Computed values

Calculations on LuNiGe (space group Pnma, No. 62) with r2SCAN yield a bulk modulus K of 125 GPa.
Calculations on La2ReH6 (space group Fm-3m, No. 225) with r2SCAN yield a formation enthalpy of -0.6 eV per atom.